DFT results

[ωB97M-V/SMD//B3LYP-D4 with no outer waters] aqueous [CeF4(OH)(H2O)2]⁻, pentagonal bipyramidal, singlet: minimum Ce–F Wiberg bond order = 0.74, maximum Ce–F Wiberg bond index = 0.81, Wiberg bond order of the Ce–hydroxide bond = 0.99, smallest WBI between Ce and a coordinated water molecule = 0.26, greatest Ce–O_w Wiberg index among the water ligands = 0.27